DFT results

| formula | symmetry | case | functional | remark | result |
|---|---|---|---|---|---|
| Te2SO7 | Pmn21 | - | r2SCAN+rVV10 and r2SCAN | - | hole Frohlich coupling 5.00; hole polaron binding 299 meV; mean longitudinal polar phonon 55 meV |
| TlScTe2 | R-3m | - | r2SCAN and r2SCAN+rVV10 | - | static permittivity 24.7 |
| ZnMn2GeO6 | R3 | - | r2SCAN+U and HSE06 | - | elastic constant (C15) 1.1 GPa |
| O₄V₂Zn | Cm, no. 8 | - | r2SCAN+U | has imaginary modes; without LO-TO splitting | top optical phonon 682 cm⁻¹ |
| BaSSeSr | R3m, no. 160 | - | r2SCAN and r2SCAN+rVV10 | - | largest Pockels coefficient 0.18 pm/V; largest n3r 1.81 pm/V; largest n3r over the permittivity along the field 0.16 pm/V |
| O₄SnTi | Cm, no. 8 | - | r2SCAN | - | elastic constant (C46) 36.1 GPa |
| Dy2O3 | Ia-3 | - | r2SCAN | - | rms displacement along one axis at 0 K (Dy) 0.029 Å; rms displacement along one axis at 0 K (O) 0.054 Å |
| AgAs₂In₃S₂ | P4̄m2, no. 115 | mobile electrons | r2SCAN+SOC | The undoped crystal's own electrons and holes change the coefficient by 10 μV/K or more up to 10¹⁸ per cm³ at 600 K and up to 10¹⁹ at 900 K, and the second set's often at heavier doping and lower temperature too. Those values hang on the gap, and on giving electrons and holes the same relaxation time. r2SCAN usually makes a gap too narrow. HSE06 gives these bands a gap of 0.66 eV | Seebeck coefficient at 300 K (doping 1e+18 per cm³) -129 μV/K; Seebeck coefficient at 300 K (doping 1e+19 per cm³) -47 μV/K |